Calculated properties

Q: What does the RPA on a second structure type (on r²SCAN's orbitals) give for Al2SiTe (space group I-42d)?
A: The ΔE_RPA (α-NaFeO2 type − this phase) is 254 meV/atom and the abs(E_RPA − E_RPA(α-NaFeO2-type)) is 254 meV/atom.

Task: estimate the the RPA on a second structure type (on r²SCAN's orbitals) result for chalcopyrite CdSiAs2 (space group I-42d).
Answer: ΔE_RPA (α-NaFeO2 type − this phase) 257 meV/atom and abs(E_RPA − E_RPA(α-NaFeO2-type)) 257 meV/atom